Simulation summary

With r2SCAN+rVV10, we obtain for the etch step (*Ge)(*Si)GeCl2 + Cl2(g) → (*Ge)GeCl3 + *SiCl (Cl2 breaking the Ge-Si back bond; once the site has reacted with 1 Cl2) on chlorine-passivated Si0.5Ge0.5(100)-2×1 surface with a single Cl bonded to every dimer atom (at the Ge that starts bonded to Cl at 2.18, Cl at 2.27, Si at 2.44 and Ge at 2.52 Å, whose 2.44 Å bond breaks, 1.22 nm² cell) (remark: not checked against measurements; includes the strain of a crowded layer; one random arrangement of the alloy) a product energy minus the sum of the isolated reactant energies of -2.53 eV.
With optB88-vdW//rev-vdW-DF2, we obtain for the reaction of adsorbed cyclo[C(CHCH)CHCHCHCHCH] with adsorbed O to adsorbed cyclo[C(CHCH)CCHCHCHCH] and OH on Ru(10-15) (remark: not checked against measurements) a surface reaction energy ΔE, each adsorbate in its own cell of 0.38 eV.
Calculations on the reaction Al(CH3CH(CH2)CH3)2(CH2CHCH2)* → Al(CH3CH(CH2)CH3)(CH2CHCH2)* + CH3CH(CH2)CH3* on Al/Rh-terminated RhAl(110) with r2SCAN+rVV10//rev-vdW-DF2 (remark: this method puts whole depositions too far uphill; a bond is so stretched that an adsorbate may be little more than its pieces) yield a surface reaction energy ΔE, each adsorbate in its own cell of -0.03 eV.
Calculations on the reaction Ti(N(CH3)2)3(Cp)* + H* → Ti(N(CH3)2)3* + CpH* on N/Ti-terminated TiN(100) with r2SCAN+rVV10//rev-vdW-DF2 (remark: this method puts whole depositions too far uphill) yield a surface reaction energy ΔE, each adsorbate in its own cell of -1.12 eV.